amorphous Si3N4 with 4.3 NH2 and 4.3 NH per nm², bis(ethylcyclopentadienyl)ruthenium adsorbed on a full inhibitor layer of pinacolborane (bound by HBpin + H* → BC6H12O2* + H2; 1.7 per nm²), less one molecule per cell,, 1.16 nm² cell / r2SCAN+rVV10 (remark: one patch of a glass that a learned potential made; the slab has a lower form) / d$_{min}$(H_molecule–Si_surface): 2.90 angstrom / elevation of the precursor's Ru above the highest non-hydrogen atom of the undisturbed layer: -0.9 angstrom / Q$_{Bader}$(adsorbate): -0.01 e